PBE gives Ba2TaSnO6 [P4/mmm] ((100) in-plane biaxial strain of +2.4%, no out-of-plane cell relaxation) a density of states within about 0.2 eV of the Fermi level of 0.090 states/eV per atom. PBE gives Sr2TiCrTe6 [P-3m1] a density of states within about 0.2 eV of the Fermi level of 0.559 states/eV per atom, a spin polarisation near the Fermi level of 8.94 % and a largest spin moment on one atom of 2.905 μB. r²SCAN+D3(BJ) gives Si4C [Cm] a density of states within about 0.2 eV of the Fermi level of 0.087 states/eV per atom. LDA+U predicts that Pd3TeO6 [R3] has a density of states within about 0.2 eV of the Fermi level of 0.419 states/eV per atom. In the lab, Rh (Fm-3m) shows a shear modulus of 150 GPa (fcc, 293 K), a Young's modulus of 378.93 GPa (polycrystal, 298 K), a C11 of 413 GPa (single crystal) and a C12 of 194 GPa (fcc, 300 K). PBEsol predicts that fcc Rh has a density of states within about 0.2 eV of the Fermi level of 1.263 states/eV per atom, a mean Fermi velocity of 6.238 10⁵ m/s, a shear modulus (Hill average) of 175.4 GPa, a Young's modulus (Hill average) of 439.7 GPa, an elastic constant C11 of 471.6 GPa and an elastic constant C12 of 209.6 GPa. LDA gives GeSi4C [Imm2] a density of states within about 0.2 eV of the Fermi level of 0.050 states/eV per atom. PBEsol gives HfNb2N3 [P-3m1] a density of states within about 0.2 eV of the Fermi level of 0.414 states/eV per atom. PBE predicts that Ni4GeSi [P-6m2] has a density of states within about 0.2 eV of the Fermi level of 0.603 states/eV per atom. LDA predicts that CuSbSe2 [P3m1] has a density of states within about 0.2 eV of the Fermi level of 0.495 states/eV per atom and a mean Fermi velocity of 3.996 10⁵ m/s. PBEsol gives YSc3P4 [R-3m] a density of states within about 0.2 eV of the Fermi level of 0.132 states/eV per atom. PBE gives Nb [Im-3m] a density of states within about 0.2 eV of the Fermi level of 1.555 states/eV per atom and a mean Fermi velocity of 5.477 10⁵ m/s. PBEsol predicts that TaVRe [Imma] has a density of states within about 0.2 eV of the Fermi level of 0.889 states/eV per atom. PBE+D3(BJ) gives ReSTe [R3m] a density of states within about 0.2 eV of the Fermi level of 0.740 states/eV per atom and a mean Fermi velocity of 3.249 10⁵ m/s. PBEsol gives ZrTi3Si2Ge2 [Pmmm] (pressure: 12 GPa) a density of states within about 0.2 eV of the Fermi level of 0.548 states/eV per atom. PBE gives Fe5Pt3Ni2 [P4/mmm] (pressure: 2.5 GPa) a density of states within about 0.2 eV of the Fermi level of 0.670 states/eV per atom, a spin polarisation near the Fermi level of -43.26 % and a largest spin moment on one atom of 2.746 μB. PW91 gives Sn2CSi [P3m1] (pressure: 4.5 GPa) a density of states within about 0.2 eV of the Fermi level of 0.176 states/eV per atom and a mean Fermi velocity of 3.749 10⁵ m/s. PBE gives rock-salt YS [Fm-3m] a density of states within about 0.2 eV of the Fermi level of 0.460 states/eV per atom, a mean Fermi velocity of 8.636 10⁵ m/s, a Drude plasma energy (mean over directions) of 6.718 eV and a resistivity times mean free path, ρλ (mean over directions) of 10.10 10⁻¹⁶ Ω m². TPSS predicts that HfSi4C3Ge2 [R3m] has a density of states within about 0.2 eV of the Fermi level of 0.274 states/eV per atom. TPSS gives Pd4GeSi3 [R3] (using the Ni4GeSi3 cell parameters) a density of states within about 0.2 eV of the Fermi level of 0.264 states/eV per atom. PBEsol gives ScGa3C3 [P-6m2] (using the ScIn3C3 cell parameters) a density of states within about 0.2 eV of the Fermi level of 0.571 states/eV per atom. PBE gives LaPb3 [Pm-3m] (using the LaSn3 cell parameters) a density of states within about 0.2 eV of the Fermi level of 0.654 states/eV per atom. PBE gives Ta2CrC3 [Immm] a density of states within about 0.2 eV of the Fermi level of 0.296 states/eV per atom, a spin polarisation near the Fermi level of 6.20 % and a largest spin moment on one atom of 2.251 μB. PBEsol predicts that HfZr2VN2 [Amm2] has a density of states within about 0.2 eV of the Fermi level of 0.525 states/eV per atom. optB88-vdW gives SnReS4 [P-6m2] (uniaxial strain ∥ [1-100]: +1.5%) a density of states within about 0.2 eV of the Fermi level of 0.355 states/eV per atom. rSCAN gives Na6CSe [R-3m] a density of states within about 0.2 eV of the Fermi level of 0.448 states/eV per atom. r2SCAN predicts that Cu3Al [P4/mmm] (uniaxial strain ∥ [001]: -1.5%) has a density of states within about 0.2 eV of the Fermi level of 0.294 states/eV per atom and a mean Fermi velocity of 10.67 10⁵ m/s. r2SCAN gives Hf4CN3 [R-3m] a density of states within about 0.2 eV of the Fermi level of 0.259 states/eV per atom and an energy relative to the C2/m (form 1) structure of 13.16 meV/atom. PBEsol gives YNbCoNi [Amm2] (pressure: 6 GPa) a density of states within about 0.2 eV of the Fermi level of 0.752 states/eV per atom and a mean Fermi velocity of 3.093 10⁵ m/s. r2SCAN predicts that CdSnSTe [P4/mmm] (using the PbSnSTe cell parameters) has a density of states within about 0.2 eV of the Fermi level of 0.174 states/eV per atom and a mean Fermi velocity of 7.022 10⁵ m/s. r2SCAN gives La2Al3In [Pmm2] ((001) plane strained biaxially by +2%) a density of states within about 0.2 eV of the Fermi level of 0.493 states/eV per atom. PBEsol gives Cu2NiAl [Fm-3m] a density of states within about 0.2 eV of the Fermi level of 0.407 states/eV per atom and a mean Fermi velocity of 7.978 10⁵ m/s. PBEsol predicts that Li2NiCuO4 [I-4m2] has a density of states within about 0.2 eV of the Fermi level of 0.333 states/eV per atom.